- rhombohedral cesium bismuth manganese chloride (Cs₄Bi₂MnCl₁₂) (R3̄m, No. 166): r²SCAN+rVV10 theoretical density 4.03 g/cm³, energy relative to competing phases -2 meV atom⁻¹, E_coh 3.30 eV/atom